Calculated properties

Calculations on the reaction Rh(cod)(Cp)* → Rh(cyclo[CH2CH2CHCHCH2CHCHCH])(Cp)* + H* on Rh(111) precovered with 5.1 H per nm² (1.57 nm² cell, cod: 1,5-cyclooctadiene) with harmonic transition-state theory on r²SCAN+rVV10//rev-vdW-DF2 (remark: the same calculation in rev-vdW-DF2 missed its lab check on clean surfaces' barriers; any barrier to entering the layer is left out; the slab's lower magnetic state isn't used; may be too fast, as any rise to the separated fragments isn't counted) yield a log10 of the reactive sticking coefficient at 300 °C, neglecting site blocking by the layer of 0.0.
Calculations on N2H4* → NH2NH* + H* on ethylbenzene-precovered Ru(0001) (1.3 molecules/nm²) (1.59 nm² cell, PhEt: ethylbenzene) with harmonic transition-state theory on rev-vdW-DF2 (remark: this method missed its lab check on clean surfaces' barriers; any barrier to entering the layer is left out) yield a log10 of the reactive sticking coefficient at 300 °C, neglecting site blocking by the layer of 0.0.
With harmonic transition-state theory on RPBE//rev-vdW-DF2, we obtain for the reaction N2H4* → 2 NH2* on Mo(110) precovered with 10.7 O per nm² (1.12 nm² cell) (remark: the layer has a lower arrangement that the search missed; any barrier to entering the layer is left out) a log10 of the reactive sticking coefficient at 300 °C, neglecting site blocking by the layer of -3.5.